formula & space group & system & method & remark & result \\
\hline
FeCo$_{5}$Zn$_{2}$(100) & No. 139 & 3.9 Å film & HSE06 hybrid DFT & doubtful: the cells may be in different spin or electronic states, so their differences needn't come from the stated change & E$_{vac}$ − E$_{F}$ 4.27 eV \\
Nb5CrCN5 & Pm & Hf substituting for Nb (site 2 of 5), 1 in 10 & HSE06 hybrid DFT & not the ground state & near-Fermi-level density of states (DOS, window half-width ≈ 0.4 eV) 0.292 states/eV per atom; degree of spin polarisation around E$_{F}$ 0.29 %; largest local magnetic moment (spin contribution) 2.919 Bohr magnetons \\
MgVO$_{3}$ & No. 63 & - & r2SCAN+rVV10 & - & largest local magnetic moment (spin contribution) 0.788 Bohr magnetons \\
Cu2GeS2Se & Imm2 & Zn substituting for Cu, 1 in 10 & MACE-MPA-0 (machine-learned potential) & - & substitution energy -0.54 eV \\
Ca4IrZn & C2/c & (001) surface, 8.2 Å film & DFT (PBEsol) & - & surface energy σ 0.82 J/m2 \\
V$_{2}$RhPt$_{3}$ & No. 25 & - & r2SCAN meta-GGA & - & lattice parameter along the a axis 2.717 Å; cell parameter along the b axis 3.728 Å; lattice parameter c 8.407 Å; calculated density 15.40 g/cm³; average nearest-neighbor distance 2.660 Å; shortest interatomic distance d$_{min}$ 2.634 Å \\
Pb7S4Se3 & C2/m & neutral S-on-Se antisite (site 1 of 2), 42-atom cell & HSE06 hybrid DFT & - & calculated widest gap in the density of states around E$_{F}$ 0.804 eV; calculated gap between the highest occupied and lowest unoccupied levels 0.804 eV \\
ScBN$_{2}$ & No. 156 & - & DFT-LDA & - & calculated band-gap energy 2.03 eV \\